Q: What does r2SCAN+rVV10 give for polar orthorhombic (Pca21) HfO2 with W on 12.5% of the cation sites and compensating vacancies on 6.25% of the cation sites (stress-free, one quasi-random Hf26W4O64 cell)?
A: The density is 10.013 g/cm3 and the effective polar phonon wavenumber is 287 1/cm.

Q: What does hybrid DFT (HSE06) give for Zr on Si's site next to a vacancy of Si in alpha-quartz SiO2 (space group P3221) (charge -1, spin 1/2, about C1 symmetry, nucleus: O with 1 O at 1.32 Å and 1 Zr at 2.42 Å, part of the defect and with the most spin)?
A: The l = 1 component of the spin population in the atom's PAW sphere is 0.552 electrons.

Q: What does TASK on r2SCAN geometries give for 4H-SiC (space group P6₃mc) in which Ge replaces 6.25% of the Si atoms (3.0×10²¹ cm⁻³) (neutral dopant in a periodic supercell, hexagonal site with 4 C neighbors, undoped r2SCAN lattice parameters, 3m site symmetry, without SOC) (remark: not checked against measurements; another form is close in energy, and other methods may prefer it)?
A: The impurity scattering potential for electrons (rms matrix element times cell volume) at q = 1.18 Å⁻¹ and 0.00 eV from the conduction band edge is 11 eV Å³.

Task: estimate the DFT (r2SCAN) result for an O atom (bonded to 1 In, 1 Ga and 1 Zn; 3.60 Å from the defect) at an O vacancy (charge 0; the missing O was bonded to 1 In and 3 Zn; nearest metals Zn at 1.8 Å, In at 1.9 Å, Zn at 2.3 Å and Zn at 2.7 Å) in low-density amorphous InGaZnO₄ (5.24 g/cm³) (remark: not checked against measurements; a learned potential made the glass; with the core hole its sign may differ).
Answer: initial-state O 1s core-level shift (CLS) from the mean O binding energy in the defect-free film -0.78 eV and change in the atom's initial-state O 1s binding energy on introducing the defect -0.24 eV

Q: What does PBE0-D3(BJ)//ωB97X-D3(BJ) give for the gas-phase ion-pair formation e⁻ + CH2SH → HSCH⁺ + H⁻ + e⁻ (parent molecule: sulfanylmethyl radical) (remark: not checked against measurements)?
A: The thermochemical threshold at 0 K is 11.82 eV.

Q: What does DFT-PBEsol give for Cu at the (10-12)[1-210] symmetric tilt grain boundary in hcp Ru (one solute atom per 0.69 nm²) (remark: only its sign in r2SCAN was checked against measurements)?
A: The ΔW_sep per solute atom (Rice-Wang), solute at the most stable site of either fracture surface, negative for embrittlement is -0.76 eV.

Task: estimate the DD-r2SCAN result for an interstitial B atom in monoclinic HfO₂ (lowest-energy configuration for each charge state) (remark: not checked against measurements).
Answer: defect relaxation volume in charge state +1 at E_F = E_VBM 4.5 Å3, defect relaxation volume in charge state +1 at E_F = E_CBM 5.7 Å3, strain derivative of the defect formation energy, dE_f/dε, for biaxial tension in the (001) plane, q = +1, E_F at the VBM -141 meV/% and strain sensitivity of the charged-state formation energy at the VBM, q = +1, uniaxial tensile stress along [100], signed per unit tensile strain -51 meV/%

Task: estimate the CCSD(T)//ωB97X-D3(BJ) result for the dissociative (e,2e) reaction of gas-phase HfHCl₂ leading to neutral HfHCl and the Cl⁺ ion (remark: not checked against measurements).
Answer: thermochemical threshold at 0 K 18.21 eV

Task: estimate the B3LYP-D4/C-PCM result for the aqueous cleavage of the B-O bond of B(OH)2-OSi(OH)3 (a cluster model of borosilicate glass) by water (helped by acetic acid) (plus 3 explicit H2O, etchant conc. 1 M, proceeding associatively) (remark: this method missed its lab check).
Answer: free energy rise between the two structures that determine the ωB97M-V barrier (25 °C) 35.7 kJ/mol

Task: estimate the ωB97M-V//ωB97X-D3(BJ) result for the gas-phase dissociation WF5(OiPr)⁺ → WF5 + OiPr⁺ (rearranged) (remark: not checked against measurements; the ion is at best metastable).
Answer: 0 K dissociation energy -1.14 eV

Task: estimate the PBE0-D3(BJ)//ωB97X-D3(BJ) result for the Ge(OH)₂ + F channel of gas-phase GeF(OH)₂ dissociation (remark: not checked against measurements).
Answer: bond dissociation energy at 0 K 3.11 eV

Task: estimate the r2SCAN+rVV10 result for a slab model of the antipolar orthorhombic Pbca Hf₀.₅Zr₀.₅O₂ (001) surface (free-standing, 2 cation layers) (indexed with a = 10.0 Å, b = 5.2 Å, c = 5.1 Å, alternating Hf/Zr layers, no adsorbates) (remark: not checked against measurements; the film left that phase as it relaxed, and what it became depends on the search).
Answer: mean M–(μ_2-O) bond distance on the face with the lower vacuum energy level 2.03 Å, average QTAIM atomic charge of O coordinated to 2 cations at the surface with the lower vacuum level -1.28 e, mean M–(μ_3-O) bond distance on the face with the lower vacuum energy level 2.09 Å, average QTAIM atomic charge of O coordinated to 3 cations at the surface with the lower vacuum level -1.30 e, mean M–(μ_4-O) bond distance on the face with the lower vacuum energy level 2.20 Å and average QTAIM atomic charge of O coordinated to 4 cations at the surface with the lower vacuum level -1.35 e

Task: estimate the scalar-relativistic r2SCAN result for an isolated Li⁰–K⁰ atom pair (lowest electronic state identified).
Answer: highest occupied molecular orbital (HOMO) energy at r = 0.6 Å -2.72 eV, highest occupied molecular orbital (HOMO) energy at r = 0.7 Å -3.81 eV, highest occupied molecular orbital (HOMO) energy at r = 0.8 Å -3.80 eV, highest occupied molecular orbital (HOMO) energy at r = 0.9 Å -3.70 eV, highest occupied molecular orbital (HOMO) energy at r = 1 Å -3.59 eV and highest occupied molecular orbital (HOMO) energy at r = 1.1 Å -3.51 eV

Q: What does scalar-relativistic PBE0 give for an isolated Cd⁰–Au⁰ atom pair (lowest-energy state found, zero impact parameter, as a function of c.m. collision energy) (remark: not checked against measurements)?
A: The classical turning point at 1000 eV is 0.754 Å and the classical turning point at 3000 eV is 0.555 Å.

Q: What does PBE0-D3(BJ)//ωB97X-D3(BJ) give for the product complex of the gas-phase ligand exchange Ga(CH3)3 + SiH2I2 → Ga(CH3)2I + SiH2ICH3 (singlet) (remark: not checked against measurements)?
A: The enthalpy change from the free reactants at 298 K is -122.7 kJ/mol.

Q: What does r2SCAN-D4//ωB97X-D3(BJ) give for the reaction Mo(C₆H₆)(CO)₃(g) → Mo(C₆H₆)(CO)₂(g) + CO(g) (remark: not checked against measurements)?
A: The bond dissociation energy at 0 K is 2.46 eV.